Calculated properties

r2SCAN run on monoclinic hafnium dioxide, Ta-for-Hf substitution neighboring an Al-for-Hf substitution, lowest formation energy configuration for each q (remark: not checked against measurements) finished: lowest principal value of the force dipole tensor at defect charge q = 0 (positive when it dilates the crystal) = -19.0 eV, intermediate principal elastic dipole component, charge 0 (sign convention: positive = expansive) = -10.8 eV, P1 in the 0 charge state (elastic dipole principal values ordered P1 ≥ P2 ≥ P3, positive for dilatation of the crystal) = -5.2 eV